Crystal  Case  Method  Remark  Reaction energy from the separated reactants to the adsorbed products [eV]
bare Ru(0001)  reaction Hf(NMe2)4 → C8H23HfN4* + H* (by C-H scission; Hf(NMe2)4 = tetrakis(dimethylamido)hafnium) at a full inhibitor layer of pyridine (bound by pyridine → pyridine*; 2.5 per nm²), 1.57 nm² cell  rev-vdW-DF2//r²SCAN+rVV10  not checked against measurements; the inhibitors move aside, over an unknown barrier  0.04